Simulation summary

compound  symmetry  system  method  remark  result
wurtzite zinc oxide  -  F replacing O paired with a Zn vacancy defect (F_O–Vac_Zn), charge +1, spin 1, about Cs symmetry, nucleus: O with 4 Zn at 1.95 to 1.98 Å, 3.02 Å from the atom with the most spin, mean of 2 alike  HSE06  -  a_iso(¹⁷O) -1.88 MHz; electron–nuclear dipolar coupling constant T for ¹⁷O (A∥ = A_iso + 2T) -2.95 MHz; eQV_zz/h at the ¹⁷O nucleus -0.61 MHz; EFG asymmetry parameter η 0.37; net unpaired spin inside the atomic Voronoi polyhedron 0.032 electrons; N_s↑ − N_s↓ in the atom's PAW sphere 0.001 electrons
monoclinic hafnium oxide  -  Si replacing Hf paired with an O vacancy defect (Si_Hf–Vac_O), charge -1, spin 1/2, on the O site with 3 Hf at a mean 2.08 Å, about C1 symmetry, nucleus: O with 1 Si at 1.74 Å and 2 Hf at 2.09 to 2.13 Å, 1.74 Å from the atom with the most spin  r²SCAN on HSE06 geometries  in a test radical the isotropic part was over 25% off the all-electron value  a_iso(¹⁷O) -11.8 MHz; electron–nuclear dipolar coupling constant T for ¹⁷O (A∥ = A_iso + 2T) -2.52 MHz
InGaZnO4 (IGZO)  P2/m  W replacing In paired with an In vacancy defect (W_In–Vac_In), Ga and Zn ordered in rows, charge +2, spin 1, on the In site with 6 O at a mean 2.19 Å and the In site with 6 O at a mean 2.19 Å, about C2 symmetry, nucleus: O with 2 Ga at 1.90 Å and 1 Zn at 1.99 Å, 2.85 Å from the atom with the most spin, mean of 2 alike  PBEsol on HSE06 geometries  -  a_iso(¹⁷O) -2.60 MHz; electron–nuclear dipolar coupling constant T for ¹⁷O (A∥ = A_iso + 2T) -5.70 MHz; eQV_zz/h at the ¹⁷O nucleus 4.58 MHz; net unpaired spin inside the atomic Voronoi polyhedron 0.067 electrons
α-quartz SiO2  P3221  Hf on Si's site next to a vacancy of O, charge +1, spin 1/2, about C1 symmetry, nucleus: O with 2 Si at 1.60 to 1.62 Å, 3.84 Å from the atom with the most spin  r²SCAN on HSE06 geometries  this charge is never the stable one; in a test radical the isotropic part was over 25% off the all-electron value  a_iso(¹⁷O) -3.44 MHz; electron–nuclear dipolar coupling constant T for ¹⁷O (A∥ = A_iso + 2T) -0.80 MHz
beta-Si3N4  P63/m  interstitial O, charge +1, spin 1/2, about C1 symmetry, nucleus: O with 1 N at 1.30 Å and 1 Si at 1.66 Å, part of the defect, 1.3 Å from the atom with the most spin  HSE06  -  a_iso(¹⁷O) -51.5 MHz; electron–nuclear dipolar coupling constant T for ¹⁷O (A∥ = A_iso + 2T) -40.6 MHz; eQV_zz/h at the ¹⁷O nucleus -11.7 MHz; EFG asymmetry parameter η 0.88; net unpaired spin inside the atomic Voronoi polyhedron 0.217 electrons; N_s↑ − N_s↓ in the atom's PAW sphere 0.007 electrons
β-Ga2O3  C2/m  N on O's site next to a vacancy of Ga, charge -1, spin 1/2, on the Ga site with 4 O at a mean 1.84 Å and the O site with 3 Ga at a mean 1.87 Å, about C1 symmetry, nucleus: O with 3 Ga at 1.89 to 1.94 Å, 2.62 Å from the atom with the most spin  DD-PBE0 on HSE06 geometries  this charge is never the stable one  a_iso(¹⁷O) -11.7 MHz; electron–nuclear dipolar coupling constant T for ¹⁷O (A∥ = A_iso + 2T) -4.11 MHz; eQV_zz/h at the ¹⁷O nucleus 3.05 MHz; net unpaired spin inside the atomic Voronoi polyhedron 0.023 electrons
α-Al2O3  R-3c  Ge on Al's site next to interstitial H, charge +1, spin 1/2, about C1 symmetry, nucleus: O with 3 Al at 1.87 to 1.94 Å and 1 Ge at 2.14 Å, 2.14 Å from the atom with the most spin  DD-PBE0 on HSE06 geometries  this charge is never the stable one  a_iso(¹⁷O) -79.1 MHz; electron–nuclear dipolar coupling constant T for ¹⁷O (A∥ = A_iso + 2T) -13.7 MHz; eQV_zz/h at the ¹⁷O nucleus 2.33 MHz; net unpaired spin inside the atomic Voronoi polyhedron 0.084 electrons
hafnon (hafnium silicate)  -  Al replacing Si (Al_Si), charge +1, spin 1, about C2 symmetry, nucleus: O with 1 Si at 1.63 Å and 2 Hf at 2.11 to 2.32 Å, 2.75 Å from the atom with the most spin, mean of 2 alike  DD-PBE0 on HSE06 geometries  a lower, rearranged state exists  a_iso(¹⁷O) -2.75 MHz; electron–nuclear dipolar coupling constant T for ¹⁷O (A∥ = A_iso + 2T) -3.06 MHz; eQV_zz/h at the ¹⁷O nucleus 3.09 MHz; net unpaired spin inside the atomic Voronoi polyhedron 0.033 electrons
rutile TiO2  P42/mnm  interstitial H next to interstitial H, charge +1, spin 1/2, about C1 symmetry, nucleus: O with 3 Ti at 1.89 to 2.04 Å and 1 H at 2.01 Å, 2.04 Å from the atom with the most spin  r²SCAN on HSE06 geometries  this charge is never the stable one; in a test radical the isotropic part was over 25% off the all-electron value  a_iso(¹⁷O) 3.60 MHz; electron–nuclear dipolar coupling constant T for ¹⁷O (A∥ = A_iso + 2T) -1.99 MHz
tetragonal strontium titanate  -  O vacancy defect paired with a Sr vacancy defect (Vac_O–Vac_Sr), charge +1, spin 1/2, on the O site with 4 Sr and 2 Ti at a mean 2.49 Å, about C1 symmetry, nucleus: O with 2 Ti at 1.93 to 2.30 Å and 3 Sr at 2.58 to 2.94 Å, with the most spin, mean of 2 alike  PBEsol on HSE06 geometries  this charge is never the stable one; some of the distortion may be the host's own  a_iso(¹⁷O) -25.9 MHz; electron–nuclear dipolar coupling constant T for ¹⁷O (A∥ = A_iso + 2T) -58.5 MHz; eQV_zz/h at the ¹⁷O nucleus -5.33 MHz; net unpaired spin inside the atomic Voronoi polyhedron 0.388 electrons
4H-SiC  P63mc  interstitial C next to interstitial O, 4H polytype, charge -1, spin 1/2, about Cs symmetry, nucleus: O with 1 C at 1.42 Å and 3 Si at 1.93 to 1.94 Å, part of the defect, 2.22 Å from the atom with the most spin  HSE06  -  a_iso(¹⁷O) 1.94 MHz; electron–nuclear dipolar coupling constant T for ¹⁷O (A∥ = A_iso + 2T) -0.98 MHz; eQV_zz/h at the ¹⁷O nucleus -8.40 MHz; EFG asymmetry parameter η 0.10; net unpaired spin inside the atomic Voronoi polyhedron 0.004 electrons; p-projected spin magnetization within the atom's PAW sphere 0.002 electrons
rutile tin dioxide  -  Sn vacancy defect (Vac_Sn), charge -1, spin 1/2, about C1 symmetry, nucleus: O with 1 O at 1.31 Å and 1 Sn at 2.39 Å, part of the defect and with the most spin  PBEsol on HSE06 geometries  the state is in doubt  a_iso(¹⁷O) -28.3 MHz; electron–nuclear dipolar coupling constant T for ¹⁷O (A∥ = A_iso + 2T) -88.8 MHz; eQV_zz/h at the ¹⁷O nucleus 14.5 MHz; net unpaired spin inside the atomic Voronoi polyhedron 0.528 electrons
baddeleyite (zirconia)  -  Fe replacing Zr (Fe_Zr), charge -1, spin 5/2, about C1 symmetry, nucleus: O with 1 Fe at 1.97 Å and 2 Zr at 2.07 to 2.14 Å, 1.97 Å from the atom with the most spin  HSE06  -  a_iso(¹⁷O) -13.3 MHz; electron–nuclear dipolar coupling constant T for ¹⁷O (A∥ = A_iso + 2T) -2.42 MHz; eQV_zz/h at the ¹⁷O nucleus -2.22 MHz; EFG asymmetry parameter η 0.22; net unpaired spin inside the atomic Voronoi polyhedron 0.142 electrons; N_s↑ − N_s↓ in the atom's PAW sphere 0.008 electrons
rock-salt magnesium oxide  -  C replacing O (C_O), charge -1, spin 1/2, about D3d symmetry, nucleus: O with 6 Mg at 2.04 to 2.14 Å, 3.07 Å from the atom with the most spin, mean of 6 alike  DD-PBE0 on HSE06 geometries  -  a_iso(¹⁷O) 2.99 MHz; electron–nuclear dipolar coupling constant T for ¹⁷O (A∥ = A_iso + 2T) 0.07 MHz; eQV_zz/h at the ¹⁷O nucleus 0.87 MHz; net unpaired spin inside the atomic Voronoi polyhedron -0.002 electrons
bixbyite indium oxide  -  S replacing O (S_O), charge +1, spin 1/2, about C1 symmetry, nucleus: O with 4 In at 2.13 to 2.26 Å, 3.12 Å from the atom with the most spin  r²SCAN on HSE06 geometries  this charge is never the stable one; in a test radical the isotropic part was over 25% off the all-electron value  a_iso(¹⁷O) -16.1 MHz; electron–nuclear dipolar coupling constant T for ¹⁷O (A∥ = A_iso + 2T) -8.64 MHz
sinoite (disilicon dinitride oxide)  -  O vacancy defect paired with a Si vacancy defect (Vac_O–Vac_Si), charge -3, spin 1/2, about C1 symmetry, nucleus: O with 2 Si at 1.63 Å, 3.83 Å from the atom with the most spin  PBEsol on HSE06 geometries  -  a_iso(¹⁷O) -6.12 MHz; electron–nuclear dipolar coupling constant T for ¹⁷O (A∥ = A_iso + 2T) -0.47 MHz; eQV_zz/h at the ¹⁷O nucleus -5.12 MHz; net unpaired spin inside the atomic Voronoi polyhedron 0.004 electrons
alpha-quartz germanium dioxide  -  B replacing Ge (B_Ge), charge +1, spin 1, about C1 symmetry, nucleus: O with 2 Ge at 1.73 to 1.75 Å, 4.74 Å from the atom with the most spin  DD-PBE0 on HSE06 geometries  a lower, rearranged state exists  a_iso(¹⁷O) 0.39 MHz; electron–nuclear dipolar coupling constant T for ¹⁷O (A∥ = A_iso + 2T) -2.73 MHz; eQV_zz/h at the ¹⁷O nucleus -8.18 MHz; net unpaired spin inside the atomic Voronoi polyhedron 0.028 electrons